Simulation summary

r2SCAN+rVV10 predicts that acetylacetone (enol) adsorbed on chlorinated rutile TiO2(110), with 2.6 terminal Cl and 2.6 bridging Cl per nm² (molecularly adsorbed at 0.87 per nm²) has a net Bader charge on the adsorbate of 0.12 e and a vacuum level shift on adsorption of -1.37 eV.
HSE06 ΔSCF on r2SCAN+rVV10 geometries predicts that a C atom (bonded to 3 H and O) of intact adsorbed MeOH on HfO₂(001) (monoclinic, clean surface) (θ = 0.95 nm⁻²) (remark: not checked against measurements; the surface is metastable, as it has a lower form; at best metastable, as a reacted form is lower) has a core-level C 1s binding-energy shift (relative to C bonded to 3 H and O in gaseous MeOH) of 0.06 eV.
binary-encounter-Bethe (BEB) theory on Hartree-Fock orbitals with an ωB97M-V threshold gives gaseous ZrFCl (name: chlorofluorozirconium) (remark: not checked against measurements; its ionization threshold is unsure; Hartree-Fock's electronic state may differ from DFT's) an electron-impact ionization rate coefficient (Maxwellian electrons, kT = 2 eV) of 6.5e-16 m³/s, an electron-impact ionization rate coefficient (Maxwellian electrons, kT = 3 eV) of 3.5e-15 m³/s, an electron-impact ionization rate coefficient (Maxwellian electrons, kT = 5 eV) of 1.7e-14 m³/s and an electron-impact ionization rate coefficient (Maxwellian electrons, kT = 10 eV) of 7e-14 m³/s.
DFT (PBEsol) predicts that antipolar orthorhombic (Pbca) HfO2 with Ca on 3.12% of the cation sites and compensating vacancies on 1.56% of the O sites (clamped to the polar phase's (001) plane at -3% biaxial strain, in its own lowest orientation, one quasi-random Hf31CaO63 cell) (remark: not checked against measurements) has an energy relative to the polar Pca21 film of -86.3 meV per formula unit.
r2SCAN meta-GGA gives Ta (#229) (sheared along [11-1] on (123), cell otherwise free to relax) a distance between the Ta-Ta neighbours that the load stretches most (at 23% shear strain) of 3.626 Å, a distance between the Ta-Ta neighbours that the load stretches most (at 24.5% shear strain) of 3.666 Å, a distance between the Ta-Ta neighbours that the load stretches most (at 24.9% shear strain) of 3.682 Å, a distance between the Ta-Ta neighbours that the load stretches most (at 25.4% shear strain) of 3.699 Å and a distance between the Ta-Ta neighbours that the load stretches most (at 26.2% shear strain) of 3.744 Å.
r2SCAN meta-GGA predicts that the Rh(111)/WSi₂(110) heterointerface (fcc Rh, C11b WSi₂) (bottom → top, 3:1 surface cells, ε_max = 1.7%, close-packed rows ∥) (remark: this method missed its lab check; an idealized interface; it has moments that may be an artifact) has a work of adhesion (between the lower Rh and the upper WSi2) of 4.84 J/m².
r2SCAN+rVV10 gives (2,4-dimethylpentadienyl)(ethylcyclopentadienyl)ruthenium adsorbed on Si(100)-(2×1), with one OH and one H on each dimer, and every OH on the same side of the row (molecularly adsorbed at 0.85 per nm²) (remark: not checked against measurements) an adsorption energy (negative if bound) of -0.92 eV.
r2SCAN with a full core hole gives an O atom (neighbours Ga at 1.87 Å (which has 4 O), In at 2.09 Å (5 O), In at 2.10 Å (4 O); 2.35 Å from the defect) at an O vacancy (charge 0; the missing O was bonded to 3 In; nearest metals In at 1.7 Å, In at 2.1 Å, In at 2.1 Å, In at 3.1 Å and In at 3.6 Å) in amorphous oxide with a metal composition of In:Ga:Zn = 10:1:1 (convolved with a 1 eV broadening function, energies calibrated on the observed peak of ZnO) (remark: not checked against measurements; a learned potential made the glass) a peak cross-section of the O K-edge absorption (1st of 3 peaks) of 0.98 Mb, a peak cross-section of the O K-edge absorption (2nd of 3 peaks) of 0.96 Mb and a peak cross-section of the O K-edge absorption (3rd of 3 peaks) of 0.53 Mb.
DFT (PBEsol) gives hexagonal wurtzite AlN having Be on 6.25% of its cation sites and compensating vacancies on 2.08% of its N sites (no applied stress, one SQS realization with cell contents Al₄₅Be₃N₄₇) (remark: the same calculation in r2SCAN+rVV10 missed its lab check) an electromechanical coupling kt² of 8.2 %.
RPBE//rev-vdW-DF2 predicts that the reaction SiCl(CH3)3* → Si(CH3)3* + Cl* on Ir(111) has an energy of the transition state relative to the gas-phase reactant of 1.46 eV.
PBE0-D3(BJ)//ωB97X-D3(BJ) gives electron-impact ion-pair formation of S⁺ and F⁻ from gas-phase SF (remark: not checked against measurements) a thermochemical threshold energy at 0 K of 10.81 eV.
rev-vdW-DF2 gives the (311) surface of PtAl₂ (#225) (outer planes as cut: Pt/Al/Al/Pt at depths of 0.0/0.4/1.3/1.8 Å) (remark: not checked against measurements) a work function of 4.49 eV.
r2SCAN meta-GGA predicts that BiPd₂O₄ (#2) (r2SCAN-optimized geometry with lattice parameters a < b < c) (remark: it has a gap, or nearly one, in some functional, so may be no metal) has a product ρλ of resistivity and mean free path (constant mean free path, from the conductivity's mean over directions) of 66.8 ×10⁻¹⁶ Ω m².
DFT (PBEsol) predicts that the band of the torsion of OH bonded to Si (one mode per cell) at the reacting site after the step O-H* + SiH3(NiPr2) → O-SiH3* + HNiPr2 on amorphous SiO₂ surface with 4.1 OH groups per nm² (simulation cell of 1.5 nm²) (remark: not checked against measurements; one small patch, and a learned potential made the glass; the product may have lower forms; less sure, as it couples to atoms that were held; rough, from few k-points) has an infrared intensity (per cell, summed over both in-plane directions) of 53 km/mol.
r2SCAN meta-GGA gives 4H-SiC (P63mc) at a substitutional Al doping level of 7.6×10²⁰/cm³ (1.56% of C lattice sites) (uncharged dopants in a regular array, each on a hexagonal site next to 4 silicon atoms, r2SCAN lattice as before doping, 3m symmetry at the dopant, SOC ignored) (remark: not checked against measurements; another form is close in energy, and other methods may prefer it) a computed mean energy of the majority-spin impurity band in the gap (above the valence band edge) of 0.96 eV, a computed bottom of the majority-spin impurity band in the gap (above the valence band edge) of 0.71 eV, a computed top of the majority-spin impurity band in the gap (above the valence band edge) of 1.19 eV, a filling of the majority-spin impurity band in the gap of 100 %, a share on Al of the majority-spin impurity band in the gap of 20 % and a share on Al's neighbors of the majority-spin impurity band in the gap of 29 %.
harmonic transition-state theory on RPBE//rev-vdW-DF2 gives the reaction Ta(CH3)3Cl2* + SiI3* → Ta(CH3)3Cl* + SiClI3* on Si-terminated TaSi2(10-12) a log10 of the forward rate constant in s⁻¹ (200 °C, per site at unit coverages) of -5.8, a log10 of the forward rate constant in s⁻¹ (300 °C, per site at unit coverages) of -2.5, a log10 of the forward rate constant in s⁻¹ (400 °C, per site at unit coverages) of -0.1 and a log10 of the backward rate constant in s⁻¹ (300 °C, per site at unit coverages) of -0.7.